First-principles data

Compound, Case, Method, Remark, Stable charge across the gap of amorphous InGaZn4O7 [e]
Si on Hf's site near the interface of amorphous HfO2 on amorphous InGaZn4O7, "5.4 Å into the amorphous HfO2 from interface 1, at a site bonded to 7 O", HSE06 hybrid DFT, one site in one model; shallow levels aren't counted, 0.00